First-principles data

## Co2NiGe6 (space group P-3m1)
PET-OMat-S (machine-learned potential) results
polycrystalline shear modulus in the Voigt-Reuss-Hill approximation: 37.12 GPa
VRH-averaged elastic modulus E: 101.4 GPa
stiffness matrix element C11: 173.9 GPa
stiffness matrix element C12: 102.5 GPa
stiffness matrix element C13: 103.0 GPa
stiffness matrix element C33: 170.5 GPa

## Al6P2AsSb3 (space group Pmm2)
PET-OMAD-S (machine-learned potential) results
polycrystalline shear modulus in the Voigt-Reuss-Hill approximation: 31.92 GPa
VRH-averaged elastic modulus E: 81.83 GPa
polycrystalline Poisson's ratio ν (Hill average): 0.282
Vickers hardness predicted by an empirical model: 4.820 GPa
polycrystalline longitudinal elastic wave velocity vl: 5.337 km/s
isotropic aggregate VS: 2.941 km/s

## monoclinic In5NP3As (space group Cm)
GFN1-xTB (tight binding) results
polycrystalline shear modulus in the Voigt-Reuss-Hill approximation: 22.85 GPa
VRH-averaged elastic modulus E: 61.04 GPa

## GaAlBP3 (space group P3m1)
PET-MAD-S 1.6 (machine-learned potential) results
polycrystalline shear modulus in the Voigt-Reuss-Hill approximation: 64.00 GPa
VRH-averaged elastic modulus E: 157.4 GPa
stiffness matrix element C11: 177.0 GPa
stiffness matrix element C12: 54.96 GPa
stiffness matrix element C13: 40.40 GPa
stiffness matrix element C33: 255.5 GPa